Simulation summary

DFT (LDA) gives Sn4PN7 (R3) (remark: doubtful: it includes the strain energy of another functional's geometry) an alloy formation enthalpy from the Pa-3 parent compounds SnN2 and SnP2 of 118.6 meV/atom.